DFT results

hexagonal La2O3 [#164], nickel replacing lanthanum (Ni_La), charge +1, spin 2, about Cs symmetry, nucleus: Ni with 4 O at 1.86 to 1.93 Å, part of the defect and with the most spin by HSE06 hybrid DFT (remark: transition-metal guests' couplings missed their lab check; a lower, rearranged state exists; the orbital term is left out, and may be large) => ⁶¹Ni anisotropic hyperfine interaction constant b (A_∥ = a + 2b) 14.8 MHz